Calculated properties

GaAl3As2BiSb (space group Cm, No. 8)
functional: PBEsol
volume: 26.4 Å³/atom